Relaxed structures from a DFT study of As on Si's site at the C core of the Frank partial of vacancy type in SiC (P63mc)

They can include metastable forms and reference structures, such as a clean host or a free molecule. Learned potentials proposed many of the starting structures, and made any amorphous part.

The defect in the dipole's cell (AsC360Si359, charge +1), relaxed in r2SCAN:
720
Lattice="15.9459 -19.0004 0.0069 16.0182 19.0004 0.1043 0 0 12.3107" pbc="T T T"
C 15.936 -9.074 0.031
Si 19.474 -8.436 0.049
C 21.252 -8.998 0.052
C 14.198 -6.489 0.051
C 19.482 -6.548 0.073
Si 15.986 -5.934 0.07
Si 21.238 -5.867 0.075
C 16.035 -4.061 0.107
C 21.255 -4 0.096
C 10.714 -3.698 0.071
Si 12.564 -3.372 0.106
Si 17.801 -3.44 0.112
C 8.985 2.87 0.118
Si 21.25 3.991 0.148
C 10.687 5.609 0.116
Si 7.114 5.748 0.065
C 16.01 5.93 0.124
C 21.276 5.852 0.107
Si 12.459 6.379 0.12
Si 17.771 6.573 0.116
C 7.126 7.653 0.064
C 12.468 8.254 0.097
C 17.768 8.464 0.091
Si 10.659 8.683 0.087
Si 15.991 9.08 0.091
C 10.663 10.563 0.065
C 17.879 -1.566 0.152
C 12.745 -1.53 0.192
As 11 -0.881 0.245
Si 16.145 -0.935 0.164
Si 21.363 -0.914 0.152
C 16.127 0.929 0.195
Si 14.397 1.554 0.21
Si 19.543 1.552 0.224
C 14.294 3.409 0.164
C 19.493 3.422 0.158
Si 10.732 3.759 0.154
Si 16.036 4.059 0.154
C 11.03 0.945 0.298
C 21.278 0.916 0.306
Si 9.189 1.042 0.39
Si 6.341 0.235 1.224
C 4.489 -0.356 1.343
C 25.258 0.461 1.345
C 7.995 -3.321 1.407
C 2.626 -2.9 1.442
Si 4.451 -2.306 1.416
Si 0.785 0.325 1.423
C 16.78 -16.752 1.467
C 18.616 -14.2 1.518
C 13.232 -14.036 1.499
Si 15.03 -13.488 1.512
Si 20.403 -13.518 1.547
C 15.041 -11.569 1.542
C 9.73 -11.096 1.518
Si 13.285 -10.823 1.536
C 7.944 -8.384 1.5
Si 11.514 -8.149 1.539
C 6.162 -5.675 1.475
Si 7.964 -5.232 1.462
Si 24.23 -1.104 1.539
C 30.89 -0.305 1.535
Si 27.185 0.532 1.478
C 6.348 2.286 1.478
Si 2.66 2.879 1.468
C 20.401 -11.589 1.573
Si 18.607 -10.997 1.561
C 18.598 -9.097 1.581
C 13.266 -8.929 1.555
C 23.924 -8.749 1.6
Si 16.831 -8.459 1.578
Si 22.118 -8.307 1.596
C 16.846 -6.569 1.605
C 22.118 -6.439 1.611
C 11.521 -6.263 1.558
Si 18.613 -5.939 1.615
Si 13.345 -5.841 1.595
Si 23.866 -5.712 1.601
C 18.649 -4.065 1.644
C 13.405 -3.988 1.644
C 23.845 -3.892 1.598
Si 20.401 -3.406 1.643
Si 9.808 -3.046 1.625
Si 25.498 -2.977 1.592
C 29.109 -2.933 1.565
C 27.364 2.522 1.561
Si 29.186 3.027 1.574
Si 8.031 3.314 1.635
Si 23.878 3.801 1.577
C 8.027 5.218 1.617
C 23.932 5.649 1.588
Si 25.753 6.004 1.601
Si 9.775 6.101 1.648
Si 20.415 6.509 1.643
C 9.796 7.981 1.628
Si 7.981 8.375 1.605
C 15.123 8.423 1.635
C 20.417 8.392 1.621
Si 23.993 8.724 1.608
Si 13.329 8.943 1.631
Si 18.655 9.078 1.625
C 13.319 10.841 1.608
C 18.641 10.977 1.606
Si 11.51 11.299 1.602
Si 22.199 11.414 1.601
Si 16.857 11.634 1.603
C 11.496 13.213 1.589
C 16.84 13.556 1.582
Si 13.216 14.088 1.58
Si 18.636 14.174 1.575
Si 14.969 16.755 1.553
Si 15.193 -3.425 1.653
C 15.29 -1.558 1.701
C 20.494 -1.545 1.685
Si 18.738 -0.937 1.696
Si 16.964 1.563 1.734
C 11.677 3.322 1.703
C 16.896 3.438 1.697
C 22.092 3.36 1.691
Si 13.414 3.994 1.697
Si 18.644 4.057 1.692
C 13.371 5.841 1.663
C 18.641 5.932 1.659
Si 15.127 6.538 1.659
C 9.932 -1.195 1.846
Si 13.581 -0.912 1.753
C 13.567 0.925 1.758
C 18.698 0.927 1.753
Si 11.837 1.519 1.83
Si 22.169 1.515 1.884
C 8.767 -0.069 2.044
C 7.283 -0.561 2.602
Si 24.479 1.276 2.831
Si 7.173 -2.513 2.901
Si 3.559 0.307 2.917
C 14.039 -16.691 3.003
Si 15.87 -16.097 3.012
C 15.912 -14.172 3.046
Si 12.381 -13.297 3.043
Si 8.846 -7.851 3.04
C 8.833 -5.949 3.018
Si 5.309 -4.949 3.007
C 5.343 -3.002 2.966
C 1.716 -0.324 2.952
C 28.058 -0.269 3.039
C 3.584 2.238 2.998
Si 5.399 2.91 3.026
Si 17.71 -13.556 3.061
C 17.716 -11.637 3.093
C 12.383 -11.382 3.07
Si 15.942 -10.971 3.087
Si 21.263 -10.885 3.121
Si 10.637 -10.569 3.06
C 15.936 -9.074 3.109
C 21.252 -8.998 3.13
C 10.6 -8.675 3.071
Si 14.18 -8.369 3.102
Si 19.474 -8.436 3.127
Si 24.798 -8.041 3.141
C 14.198 -6.49 3.131
C 24.8 -6.171 3.139
Si 15.986 -5.934 3.148
Si 10.662 -5.58 3.099
Si 26.521 -5.269 3.134
Si 22.993 -3.317 3.137
C 26.494 -3.339 3.128
Si 28.157 -2.333 3.099
C 23.157 -1.421 3.111
Si 29.958 0.356 3.071
C 24.698 3.095 3.094
Si 26.543 3.326 3.111
C 5.381 4.87 3.078
C 26.6 5.249 3.135
Si 7.114 5.748 3.144
Si 23.074 6.331 3.139
C 7.126 7.653 3.142
C 23.076 8.206 3.145
C 10.663 10.562 3.143
C 21.303 10.848 3.143
C 15.974 10.982 3.147
Si 14.174 11.553 3.142
Si 19.536 11.587 3.141
C 14.146 13.494 3.122
C 19.527 13.508 3.118
Si 15.927 14.189 3.117
C 15.902 16.118 3.095
Si 17.724 16.751 3.083
C 19.482 -6.548 3.151
Si 21.238 -5.867 3.153
C 16.035 -4.062 3.186
C 21.255 -4 3.174
C 10.711 -3.711 3.152
Si 17.801 -3.44 3.19
Si 12.553 -3.344 3.187
C 17.879 -1.566 3.231
Si 16.145 -0.936 3.246
Si 21.362 -0.914 3.23
C 8.988 2.863 3.196
C 14.293 3.409 3.241
C 19.493 3.422 3.235
Si 10.73 3.751 3.234
Si 21.25 3.991 3.225
Si 16.035 4.058 3.232
C 10.688 5.605 3.194
C 16.01 5.93 3.202
C 21.276 5.852 3.184
Si 12.458 6.377 3.198
Si 17.771 6.572 3.194
C 12.468 8.253 3.175
C 17.768 8.464 3.169
Si 10.659 8.683 3.165
Si 21.32 8.956 3.156
Si 15.991 9.08 3.169
C 12.697 -1.515 3.268
Si 10.996 -0.869 3.348
C 16.127 0.929 3.273
Si 14.396 1.553 3.291
Si 19.543 1.552 3.302
C 11.042 0.915 3.376
C 21.278 0.916 3.383
Si 9.219 1.026 3.48
Si 6.346 0.235 4.302
C 4.49 -0.356 4.42
C 25.258 0.461 4.423
C 16.78 -16.752 4.545
Si 7.967 -5.226 4.54
C 7.997 -3.317 4.483
C 2.626 -2.901 4.52
Si 4.452 -2.305 4.494
Si 0.785 0.325 4.501
Si 2.66 2.879 4.545
C 18.616 -14.2 4.596
C 13.232 -14.037 4.577
Si 15.03 -13.488 4.589
Si 20.403 -13.518 4.624
C 15.041 -11.57 4.62
C 9.73 -11.096 4.595
Si 18.607 -10.997 4.639
Si 13.285 -10.823 4.614
C 13.266 -8.93 4.633
C 7.944 -8.385 4.578
Si 11.515 -8.149 4.617
C 11.521 -6.265 4.636
C 6.164 -5.673 4.553
C 29.109 -2.933 4.643
Si 24.23 -1.104 4.617
C 30.89 -0.306 4.613
Si 27.185 0.532 4.555
C 6.347 2.285 4.555
C 27.364 2.522 4.639
Si 14.969 16.755 4.631
C 20.401 -11.589 4.651
C 18.598 -9.097 4.659
C 23.924 -8.749 4.678
Si 16.831 -8.459 4.655
Si 22.118 -8.307 4.674
C 16.846 -6.569 4.683
C 22.118 -6.439 4.689
Si 18.613 -5.939 4.693
Si 13.342 -5.836 4.672
Si 23.866 -5.712 4.679
C 18.649 -4.065 4.722
C 13.401 -3.985 4.719
C 23.845 -3.892 4.676
Si 15.188 -3.421 4.73
Si 20.4 -3.405 4.721
Si 9.813 -3.018 4.694
Si 25.498 -2.977 4.67
Si 29.186 3.027 4.651
Si 8.034 3.309 4.709
Si 23.878 3.801 4.655
C 8.028 5.216 4.695
C 23.932 5.649 4.666
C 13.371 5.841 4.741
C 18.641 5.932 4.736
Si 25.753 6.004 4.678
Si 9.775 6.099 4.725
Si 15.126 6.538 4.737
Si 20.415 6.509 4.721
C 9.797 7.98 4.706
Si 7.981 8.374 4.683
C 15.123 8.423 4.712
C 20.417 8.392 4.699
Si 23.993 8.724 4.686
Si 13.329 8.943 4.709
Si 18.655 9.078 4.703
C 13.319 10.841 4.685
C 18.641 10.977 4.684
Si 11.51 11.299 4.679
Si 22.2 11.415 4.679
Si 16.857 11.634 4.681
C 11.496 13.213 4.666
C 16.84 13.556 4.66
Si 13.216 14.088 4.658
Si 18.636 14.174 4.653
C 15.282 -1.555 4.778
C 20.494 -1.545 4.763
Si 13.559 -0.916 4.81
Si 18.738 -0.937 4.774
C 13.569 0.925 4.837
C 18.698 0.927 4.831
Si 16.963 1.563 4.812
C 11.679 3.32 4.783
C 16.896 3.438 4.774
C 22.092 3.36 4.768
Si 13.411 3.992 4.776
Si 18.643 4.057 4.77
C 9.947 -1.183 4.888
Si 11.831 1.509 4.892
Si 22.169 1.515 4.961
C 8.763 -0.07 5.122
C 7.281 -0.558 5.684
Si 24.479 1.276 5.909
C 5.343 -3.002 6.043
Si 7.175 -2.509 5.976
C 1.716 -0.324 6.029
Si 3.56 0.307 5.993
C 14.039 -16.691 6.081
Si 15.87 -16.097 6.09
C 15.912 -14.172 6.123
Si 17.71 -13.556 6.139
Si 12.381 -13.297 6.121
C 12.383 -11.383 6.148
Si 10.636 -10.569 6.138
C 10.6 -8.676 6.149
Si 8.846 -7.85 6.117
C 8.833 -5.948 6.096
Si 5.31 -4.947 6.084
C 28.058 -0.269 6.116
Si 29.958 0.356 6.149
C 3.584 2.238 6.075
Si 5.399 2.909 6.103
C 17.716 -11.637 6.17
Si 15.942 -10.97 6.164
Si 21.263 -10.886 6.199
C 15.936 -9.074 6.187
C 21.252 -8.998 6.207
Si 14.179 -8.368 6.179
Si 19.474 -8.436 6.204
Si 24.798 -8.041 6.218
C 14.198 -6.489 6.207
C 19.482 -6.548 6.228
C 24.8 -6.171 6.216
Si 15.985 -5.933 6.225
Si 21.238 -5.867 6.231
Si 10.661 -5.575 6.174
Si 26.521 -5.269 6.212
C 10.71 -3.708 6.226
Si 22.994 -3.317 6.214
C 26.494 -3.339 6.206
Si 28.157 -2.333 6.177
C 23.157 -1.421 6.188
C 24.698 3.094 6.172
Si 26.543 3.326 6.188
C 5.382 4.87 6.156
C 26.6 5.249 6.213
Si 7.115 5.747 6.22
Si 23.074 6.331 6.216
C 7.126 7.652 6.219
C 23.076 8.206 6.223
C 17.768 8.464 6.246
Si 10.659 8.682 6.242
Si 21.32 8.957 6.233
Si 15.991 9.08 6.246
C 10.663 10.562 6.22
C 21.303 10.848 6.221
C 15.974 10.982 6.224
Si 14.174 11.553 6.22
Si 19.537 11.587 6.218
C 14.146 13.494 6.2
C 19.527 13.508 6.196
Si 15.927 14.189 6.195
C 15.901 16.118 6.172
Si 17.724 16.751 6.16
C 16.033 -4.061 6.262
C 21.255 -4.001 6.251
Si 17.799 -3.439 6.267
Si 12.551 -3.34 6.262
C 17.877 -1.566 6.308
C 12.692 -1.513 6.345
Si 16.14 -0.936 6.319
Si 21.363 -0.914 6.308
C 8.988 2.863 6.273
C 14.294 3.409 6.319
C 19.493 3.422 6.313
Si 10.732 3.749 6.309
Si 21.25 3.991 6.303
Si 16.034 4.058 6.31
C 10.688 5.604 6.271
C 16.01 5.93 6.279
C 21.276 5.852 6.262
Si 12.458 6.377 6.275
Si 17.771 6.572 6.271
C 12.468 8.253 6.252
Si 10.983 -0.872 6.396
C 16.127 0.929 6.351
Si 14.394 1.552 6.365
Si 19.543 1.552 6.38
C 11.042 0.915 6.452
C 21.278 0.916 6.461
Si 9.22 1.026 6.55
Si 6.346 0.234 7.376
C 4.489 -0.356 7.498
C 25.258 0.461 7.5
C 16.78 -16.753 7.623
C 6.164 -5.673 7.631
Si 7.967 -5.225 7.615
C 7.997 -3.316 7.56
C 2.626 -2.901 7.598
Si 4.451 -2.305 7.571
Si 0.785 0.325 7.578
Si 27.185 0.532 7.633
C 6.347 2.286 7.633
Si 2.66 2.879 7.622
C 18.616 -14.2 7.674
C 13.232 -14.037 7.655
Si 15.03 -13.488 7.667
Si 20.403 -13.518 7.702
C 15.041 -11.569 7.697
C 20.401 -11.589 7.729
C 9.73 -11.096 7.673
Si 18.607 -10.997 7.717
Si 13.285 -10.823 7.691
C 18.598 -9.097 7.737
C 13.266 -8.93 7.71
Si 16.831 -8.459 7.733
C 7.944 -8.385 7.656
Si 11.514 -8.149 7.694
C 11.521 -6.264 7.713
Si 13.342 -5.836 7.748
Si 25.498 -2.977 7.747
C 29.109 -2.933 7.721
Si 24.23 -1.104 7.695
C 30.891 -0.306 7.691
C 27.364 2.522 7.717
Si 29.186 3.027 7.729
Si 23.878 3.801 7.732
C 23.932 5.648 7.743
C 11.496 13.213 7.744
C 16.84 13.556 7.737
Si 13.216 14.088 7.735
Si 18.636 14.174 7.73
Si 14.969 16.755 7.708
C 23.924 -8.749 7.756
Si 22.118 -8.307 7.751
C 16.846 -6.569 7.76
C 22.118 -6.439 7.766
Si 18.613 -5.939 7.77
Si 23.866 -5.712 7.756
C 18.649 -4.065 7.799
C 13.4 -3.984 7.796
C 23.845 -3.892 7.753
Si 15.187 -3.421 7.806
Si 20.4 -3.405 7.798
Si 9.813 -3.016 7.764
C 20.494 -1.544 7.84
Si 8.033 3.31 7.783
C 22.092 3.36 7.846
Si 18.643 4.057 7.847
C 8.028 5.217 7.772
C 13.371 5.841 7.819
C 18.641 5.932 7.814
Si 25.753 6.004 7.756
Si 9.775 6.099 7.801
Si 15.126 6.538 7.814
Si 20.415 6.51 7.799
C 9.797 7.981 7.783
Si 7.981 8.374 7.76
C 15.123 8.423 7.79
C 20.417 8.392 7.777
Si 23.993 8.724 7.763
Si 13.329 8.943 7.786
Si 18.655 9.078 7.78
C 13.319 10.841 7.763
C 18.641 10.977 7.761
Si 11.51 11.299 7.757
Si 22.2 11.415 7.757
Si 16.857 11.634 7.759
C 15.28 -1.555 7.856
Si 13.558 -0.915 7.877
Si 18.737 -0.937 7.85
C 13.569 0.925 7.914
C 18.698 0.927 7.909
Si 16.963 1.563 7.888
C 11.679 3.321 7.861
C 16.896 3.438 7.852
Si 13.411 3.993 7.852
C 9.945 -1.182 7.964
Si 11.832 1.51 7.96
Si 22.169 1.515 8.039
C 8.762 -0.067 8.197
C 7.279 -0.556 8.763
Si 7.173 -2.508 9.049
Si 24.479 1.276 8.986
C 5.343 -3.002 9.121
C 1.716 -0.324 9.107
Si 3.56 0.307 9.07
C 14.039 -16.691 9.158
Si 15.87 -16.097 9.167
C 15.912 -14.172 9.201
Si 17.71 -13.556 9.216
Si 12.381 -13.297 9.198
C 17.716 -11.637 9.248
C 12.383 -11.382 9.225
Si 15.942 -10.97 9.242
Si 10.637 -10.569 9.215
C 10.6 -8.675 9.226
Si 8.846 -7.85 9.194
C 8.833 -5.948 9.173
Si 10.661 -5.577 9.249
Si 5.309 -4.948 9.161
C 28.058 -0.269 9.194
Si 29.958 0.356 9.227
C 3.584 2.238 9.153
Si 5.398 2.91 9.179
C 24.698 3.094 9.25
C 5.381 4.871 9.234
C 15.902 16.118 9.25
Si 17.724 16.751 9.238
Si 21.263 -10.885 9.276
C 15.936 -9.074 9.264
C 21.252 -8.998 9.285
Si 14.18 -8.369 9.256
Si 19.474 -8.436 9.282
Si 24.798 -8.041 9.296
C 14.198 -6.489 9.283
C 19.482 -6.548 9.306
C 24.8 -6.171 9.294
Si 15.986 -5.933 9.302
Si 21.238 -5.867 9.308
Si 26.521 -5.269 9.29
C 16.034 -4.061 9.339
C 21.255 -4 9.329
C 10.71 -3.707 9.301
Si 17.8 -3.44 9.344
Si 12.553 -3.343 9.337
Si 22.993 -3.317 9.292
C 26.494 -3.339 9.283
Si 28.157 -2.333 9.255
C 23.157 -1.421 9.266
Si 26.543 3.326 9.266
C 26.6 5.249 9.29
C 10.688 5.606 9.349
Si 7.114 5.748 9.297
C 21.276 5.852 9.34
Si 23.074 6.331 9.294
Si 17.771 6.573 9.349
C 7.126 7.653 9.297
C 23.076 8.206 9.301
C 12.468 8.254 9.33
C 17.768 8.464 9.324
Si 10.659 8.683 9.319
Si 21.32 8.957 9.311
Si 15.991 9.08 9.324
C 10.663 10.562 9.298
C 21.303 10.848 9.298
C 15.974 10.982 9.302
Si 14.174 11.553 9.297
Si 19.536 11.587 9.296
C 14.146 13.494 9.277
C 19.527 13.508 9.274
Si 15.927 14.189 9.272
C 17.878 -1.566 9.385
C 12.693 -1.514 9.423
Si 10.99 -0.866 9.448
Si 16.143 -0.935 9.392
Si 21.362 -0.914 9.385
C 16.127 0.929 9.429
Si 14.396 1.554 9.438
C 8.988 2.867 9.351
C 14.294 3.41 9.397
C 19.493 3.422 9.391
Si 10.731 3.753 9.384
Si 21.25 3.991 9.381
Si 16.035 4.059 9.387
C 16.01 5.93 9.357
Si 12.458 6.378 9.352
C 11.042 0.916 9.529
C 21.278 0.916 9.539
Si 19.543 1.552 9.457
Si 9.22 1.033 9.617
Si 6.342 0.235 10.452
C 7.994 -3.316 10.637
Si 4.451 -2.305 10.648
C 4.489 -0.356 10.576
C 25.258 0.461 10.578
C 16.78 -16.752 10.7
C 13.232 -14.036 10.732
Si 15.03 -13.488 10.745
C 7.944 -8.384 10.734
C 6.163 -5.673 10.708
Si 7.965 -5.229 10.692
C 2.626 -2.901 10.675
Si 0.785 0.325 10.656
Si 27.185 0.532 10.711
C 6.347 2.286 10.71
Si 2.66 2.879 10.7
C 18.616 -14.2 10.751
Si 20.403 -13.518 10.779
C 15.041 -11.569 10.775
C 20.401 -11.589 10.806
C 9.73 -11.096 10.751
Si 18.607 -10.997 10.794
Si 13.285 -10.823 10.769
C 18.598 -9.097 10.814
C 13.266 -8.929 10.788
C 23.924 -8.749 10.834
Si 16.831 -8.459 10.81
Si 22.118 -8.307 10.829
Si 11.514 -8.149 10.771
C 16.846 -6.569 10.838
C 22.118 -6.439 10.844
C 11.521 -6.263 10.79
Si 18.613 -5.939 10.848
Si 13.344 -5.841 10.824
Si 23.866 -5.712 10.834
C 23.845 -3.892 10.831
Si 9.809 -3.038 10.836
Si 25.498 -2.977 10.825
C 29.109 -2.933 10.798
Si 24.23 -1.104 10.772
C 30.891 -0.306 10.768
C 27.364 2.522 10.794
Si 29.186 3.027 10.807
Si 23.878 3.801 10.81
C 8.027 5.218 10.85
C 23.932 5.649 10.821
Si 25.753 6.004 10.834
Si 7.98 8.375 10.838
Si 23.993 8.724 10.841
C 13.319 10.841 10.841
C 18.641 10.977 10.839
Si 11.51 11.299 10.834
Si 22.2 11.414 10.834
Si 16.857 11.634 10.836
C 11.496 13.213 10.822
C 16.84 13.556 10.815
Si 13.216 14.088 10.813
Si 18.636 14.174 10.808
Si 14.969 16.755 10.786
C 18.649 -4.065 10.877
C 13.404 -3.987 10.871
Si 15.192 -3.424 10.883
Si 20.401 -3.406 10.876
C 15.287 -1.557 10.933
C 20.494 -1.544 10.918
Si 13.577 -0.909 10.935
Si 18.738 -0.937 10.928
Si 8.03 3.314 10.859
C 11.678 3.327 10.94
C 16.896 3.438 10.93
C 22.092 3.36 10.924
Si 13.415 3.996 10.93
Si 18.644 4.057 10.925
C 13.371 5.843 10.897
C 18.641 5.932 10.892
Si 9.774 6.101 10.878
Si 15.127 6.539 10.892
Si 20.415 6.509 10.876
C 9.796 7.981 10.861
C 15.123 8.423 10.868
C 20.417 8.392 10.854
Si 13.329 8.943 10.864
Si 18.655 9.078 10.858
C 9.918 -1.182 11.021
C 13.568 0.926 10.993
C 18.698 0.927 10.986
Si 11.839 1.525 11.023
Si 16.964 1.563 10.966
Si 22.169 1.515 11.116
C 8.763 -0.068 11.267
C 7.28 -0.552 11.841
Si 7.174 -2.511 12.132
Si 3.559 0.307 12.148
Si 24.479 1.276 12.064
C 14.039 -16.691 12.236
Si 15.87 -16.097 12.245
Si 5.309 -4.949 12.239
C 5.344 -3.002 12.199
C 1.716 -0.324 12.185
C 3.584 2.238 12.231
C 15.912 -14.172 12.279
Si 17.71 -13.556 12.294
Si 12.381 -13.297 12.276
C 17.716 -11.637 12.326
C 12.383 -11.382 12.303
Si 15.942 -10.971 12.32
Si 10.637 -10.569 12.293
C 10.6 -8.675 12.304
Si 14.18 -8.369 12.334
Si 8.847 -7.851 12.272
C 8.834 -5.946 12.251
Si 10.662 -5.578 12.329
Si 28.157 -2.333 12.332
C 23.157 -1.421 12.344
C 28.058 -0.269 12.272
Si 29.958 0.356 12.304
Si 5.398 2.91 12.258
C 24.698 3.094 12.327
Si 26.543 3.326 12.344
C 5.381 4.87 12.311
C 15.902 16.118 12.328
Si 17.724 16.751 12.316
Si 21.263 -10.885 12.354
Si 24.798 -8.041 12.374
C 24.8 -6.171 12.372
Si 26.521 -5.268 12.367
Si 22.993 -3.317 12.37
C 26.494 -3.339 12.361
C 26.6 5.249 12.368
Si 23.074 6.331 12.372
C 23.076 8.206 12.378
Si 21.32 8.956 12.389
C 21.302 10.848 12.376
C 15.974 10.982 12.38
Si 14.174 11.553 12.375
Si 19.536 11.587 12.374
C 14.146 13.494 12.355
C 19.527 13.508 12.351
Si 15.927 14.189 12.35
